Crystal & Space group & System & Functional & Result & observed \\
\hline
Mg2ZnS3 & Cmc21 & (110) surface & r2SCAN meta-GGA & ionization energy 6.73 eV & - \\
NaMgZnAlTe4 & Pc & - & the study of doping limits (r2SCAN, against HSE06's band edges) & p-type doping limit above the valence-band top 0.90 eV; n-type doping limit below the conduction-band bottom 0.68 eV; lower doping limit 0.68 eV & - \\
CaMgSeS & R3m, rhombohedral & (21$\bar{3}$4) surface & r2SCAN+rVV10 & surface energy 0.82 J/m2 & - \\
Ta$_{2}$Si$_{3}$As & Cmcm, orthorhombic & - & r2SCAN meta-GGA & shear modulus 100 GPa; Young's modulus 252 GPa & - \\
dicalcium germanate & Pbam, orthorhombic & (0 1 1) surface & r2SCAN meta-GGA & surface energy 0.87 J/m2 & - \\
radium sulphide & Cmcm, orthorhombic & K substituting for Ra & the study of a defect (r2SCAN, against HSE06's band edges, with one trapped carrier's self-interaction removed) & defect's formation energy in mid-gap, under the growth that favours it -0.17 eV & - \\
Ir2(SO4)3 & R-3 & start: r²SCAN & G0W0@r2SCAN & least direct gap by G0W0 from r2SCAN 4.55 eV; excess of the least direct gap over the band gap by G0W0 from r2SCAN 0.02 eV & - \\
thallium iridate & Imma, orthorhombic & neutral O vacancy defect & r2SCAN meta-GGA & change of the net moment by a vacancy -7.24 μB & - \\
Ba$_{3}$ZnRuIrO$_{9}$ & P$\bar{3}$m1, trigonal & - & r2SCAN+rVV10 & share of the equilibrium shape on {0001} 18 % & - \\
germanium monoarsenide & C2/m, monoclinic & (0 0 1) surface & r2SCAN meta-GGA & surface energy 0.03 J/m2 & - \\
columbite-type nickel(II) metavanadate & - & - & r2SCAN+U & free energy of adsorbed OH 2.25 eV; overpotential of oxygen evolution 1.02 V; free energy of the step from OH to O 2.11 eV & - \\
kotulskite (palladium monotelluride) & - & - & DFT (PBEsol) & energy of formation -0.38 eV/atom & formation enthalpy -9 kcal/mol (298 K) \\
Ag$_{2}$MgSiSe$_{3}$S & Cm, monoclinic & - & HSE06 hybrid DFT & calculated least direct gap 2.02 eV; calculated band gap with spin-orbit coupling 1.94 eV & - \\
LiSiB$_{6}$ & Cmce, orthorhombic & H interstitial & r2SCAN+rVV10, against HSE06's band edges & defect's donor level, below the conduction-band bottom 0.65 eV; defect's acceptor level, above the valence-band top 1.71 eV; defect's deepest level, from the nearer band edge 0.65 eV; formation energy of interstitial H⁺ at the valence-band top 0.64 eV & - \\
Sn$_{3}$Ge & I$\bar{4}$2d, tetragonal & - & r2SCAN meta-GGA & volume 32.0 Å³/atom & - \\
mercury gallium sulfide & I$\bar{4}$, tetragonal & - & r2SCAN with spin-orbit coupling & share of Rashba's pattern in the conduction edge's spins in r2SCAN 0.00 %; valley splitting of the valence edge in r2SCAN 0.000 meV & - \\
Li$_{2}$AlB$_{2}$ & Cmmm, orthorhombic & - & r2SCAN meta-GGA & energy of formation -0.05 eV/atom & - \\
lanthanum oxysulphate & C2/c, monoclinic & - & an optimally tuned hybrid (PBE-based) & tuned share of exact exchange at short range 23.9 %; spread of the Wannier function that it's tuned on 1.68 Å² & - \\
dipotassium dimolybdate & P$\bar{1}$, triclinic & - & HSE06 hybrid DFT & calculated least direct gap 4.87 eV; calculated band gap with spin-orbit coupling 4.86 eV & - \\
TiVCo$_{2}$SnBi & P$\bar{4}$m2, tetragonal & - & r2SCAN meta-GGA & net moment 0.00 μB/atom & - \\
NaLi5Ni6Sn6 & P21/m & (103) surface, no spin & r2SCAN meta-GGA & surface energy 0.80 J/m2 & - \\
breithauptite (nickel monoantimonide) & - & - & r2SCAN, from the Fermi surface & mean plasma frequency 6.46 eV & - \\
Mg$_{3}$N$_{6}$Te$_{2}$ & R$\bar{3}$, rhombohedral & - & r2SCAN+rVV10 & density 5.37 g/cm³; energy above competing phases 494 meV/atom; cohesive energy 3.62 eV/atom & - \\
Fe$_{2}$Ni$_{3}$Al & P4/mmm, tetragonal & - & r2SCAN meta-GGA & largest atomic moment 3.07 μB; magnetisation 1.25 T; size of the spin polarisation at Fermi level 40 %; lead of parallel spins over the best other order 5 meV per magnetic atom & - \\